Computed values

## Cd₂Hg₂S₂TeSe in Pm, +2.4% uniaxial strain along [001], other dimensions held
DFT-HSE06 results
remark: doubtful: the step to a band edge, which was taken from another method's bands, may not hold here
calculated energy band gap: 0.00 eV

## MgCdZnO₃ in Cm, +1.5% shear strain between [010] and [001]
HSE03 results
calculated energy band gap: 2.19 eV

## Ta₂Cr₃NbC₆ in Pmmm, +1.5% uniaxial strain along [010]
DFT-PBEsol results
calculated energy band gap: 0.00 eV

## ScInN₂ in P3m1, +0.75% biaxial strain in the (0001) plane
GW (G0W0 from PBE) results
calculated energy band gap: 2.10 eV

## Mo4Te7S in Cm, +1.5% biaxial strain in the (001) plane
rev-vdW-DF2 results
calculated energy band gap: 0.58 eV

## RuCoNi in C2/m, +1.5% uniaxial strain along [010]
DFT-PBEsol results
calculated energy band gap: 0.00 eV

## Li₂BaTa₂O₇ in I4/mmm, +0.75% uniaxial strain along [110]
vdW-DF-cx results
calculated energy band gap: 2.11 eV

## silver tetrafluoroaurate in I4/mcm
HSE06@PBE results
calculated energy band gap: 3.21 eV